Simulation summary

orthorhombic CsF3Pb in Amm2 by HSE06 with spin-orbit coupling → HSE06 linear spin-splitting constant α_CBM 1.76 eV Å, overall proportion of CBM spin polarization along one axis from HSE06 54 %, difference between the minimum direct gap and the fundamental gap (HSE06+SOC) 0.02 eV, HSE06-calculated overall uniaxial share of spin polarisation at the valence band edge 54 %, HSE06 VBM valley splitting 0.000 meV, Rashba-like share of the spin pattern at the bottom of the conduction band (HSE06 hybrid functional) 79 %
rhombohedral Bi2F4S in R3m by HSE06 with spin-orbit coupling → HSE06 linear spin-splitting constant α_CBM 0.25 eV Å, overall proportion of CBM spin polarization along one axis from HSE06 50 %, difference between the minimum direct gap and the fundamental gap (HSE06+SOC) 0.19 eV, HSE06-calculated overall uniaxial share of spin polarisation at the valence band edge 50 %, HSE06 VBM valley splitting 0.000 meV, Rashba-like share of the spin pattern at the bottom of the conduction band (HSE06 hybrid functional) 100 %